{"compound": "NiB(111)/cubic La₂O₃(110) stack", "method": "r²SCAN+rVV10", "closest atomic contact across the interface [Å]": 1.37, "interface dipole [eV]": 3.39}
{"compound": "Zr(0001)/Cu₂SiSe₃(010) stack", "method": "r²SCAN+rVV10", "closest atomic contact across the interface [Å]": 2.56, "interface dipole [eV]": -0.443}
{"compound": "Pnma IrSi(101) on Cm B4C(010)", "method": "r²SCAN+rVV10", "closest atomic contact across the interface [Å]": 1.92, "interface dipole [eV]": 0.766}
{"compound": "TiN(100)/YCuS₂(100) stack", "method": "r²SCAN+rVV10", "closest atomic contact across the interface [Å]": 2.47, "interface dipole [eV]": -1.38}
{"compound": "Ta₃Al₂C(100)/NdN(100) stack", "method": "r²SCAN+rVV10", "closest atomic contact across the interface [Å]": 1.83, "interface dipole [eV]": 1.64}
{"compound": "CoPt(101)/KNdTe₂(0001) stack", "method": "r²SCAN+rVV10", "closest atomic contact across the interface [Å]": 3.34, "interface dipole [eV]": 2.74}
{"compound": "I4/mcm Ta2Ni(110) on P21/c As2Se3(010)", "method": "r²SCAN+rVV10", "closest atomic contact across the interface [Å]": 2.45, "interface dipole [eV]": -0.733}
{"compound": "Th(111)/Bi₂Te₂Se(0001) stack", "method": "r²SCAN+rVV10", "closest atomic contact across the interface [Å]": 2.99, "interface dipole [eV]": -0.723}
{"compound": "Cm AlGa3N4(010) [wurtzite (11-20)] on R-3c LaAlO3(01-12)", "method": "r²SCAN+rVV10", "closest atomic contact across the interface [Å]": 1.79}
{"compound": "YGa₂(0001)/Zr₃GeO₈(001) stack", "method": "r²SCAN+rVV10", "closest atomic contact across the interface [Å]": 2.15, "interface dipole [eV]": -0.177}
{"compound": "Cu(111)/Sb₂Te₃(0001) stack", "method": "r²SCAN+rVV10", "closest atomic contact across the interface [Å]": 2.68, "interface dipole [eV]": 0.744}
{"compound": "SrHg(100)/CdAs₂O₆(101̄0) stack", "method": "r²SCAN+rVV10", "closest atomic contact across the interface [Å]": 2.34, "interface dipole [eV]": -3.34}